r2SCAN gives Ti diffusion along the Σ9 (114)[1-10] symmetric tilt grain boundary in bcc Mo (remark: this method missed its lab check) a diffusion barrier of the Ti_MoV_Mo pair along [1-10] of 1.78 eV, a diffusion barrier of the Ti_MoV_Mo pair along [22-1] of 1.85 eV, an E_m of the Ti interstitial/interstitialcy along [1-10] of 1.20 eV and an E_m of the Ti interstitial/interstitialcy along [22-1] of 1.57 eV.